Computed values

When a neutral selenium monovacancy (site 3 of 6) in a sheet of Bi$_3$SbSe$_6$ (20-atom host supercell) is calculated with PBEsol, the ionization potential (IP) is 5.0 eV. When a sheet of epsilon-InSe (1 layer thick) is calculated with PBEsol+D3(BJ), the ionization potential (IP) is 5.8 eV.